First-principles data

HSE06 ΔSCF on r2SCAN geometries gives the (Se_Si–Sn_Si) defect complex in c-Si (charge +2, atom: Sn with 3 Si at 2.53 Å and 1 Se at 2.74 Å, part of the defect) (remark: such values missed their lab check, which had only other elements; one k-point can split like atoms by about 0.3 eV) a Sn 3d core-level shift with respect to Sn_Si in the 0 charge state of 1.36 eV.
r2SCAN ΔSCF gives the (V_O–V_O) defect complex in rutile SnO2 (charge +2, atom: Sn with 4 O at 2.05 to 2.06 Å, 2.1 Å from the defect) (remark: such values missed their lab check, which had only other elements) a Sn 3d core-level shift relative to the perfect crystal of 0.63 eV, an initial-state component of the tin 3d XPS chemical shift, referenced to the defect-free host of 1.20 eV and a final-state contribution to the Sn 3d core-level shift relative to the perfect crystal of -0.57 eV.
r2SCAN ΔSCF gives the (Ga_Zn–Sn_Zn) defect complex in wurtzite ZnO (charge +1, atom: Sn with 4 O at 2.12 to 2.47 Å, part of the defect) (remark: such values missed their lab check, which had only other elements) a Sn 3d core-level shift with respect to Sn_Zn in the +2 charge state of -1.91 eV, an initial-state Sn 3d binding-energy shift with respect to the Sn_Zn defect with charge +2 of -1.44 eV and a final-state contribution to the Sn 3d core-level shift relative to Sn on the Zn site in charge state +2 of -0.47 eV.
PBEsol ΔSCF on r2SCAN geometries gives the (Al_Hf–Sn_Hf) defect complex in monoclinic HfO2 (charge -3, atom: Sn with 7 O at 2.17 to 2.71 Å, part of the defect) (remark: such values missed their lab check, which had only other elements) a Sn 3d core-level shift with respect to Sn_Hf in the 0 charge state of -2.14 eV.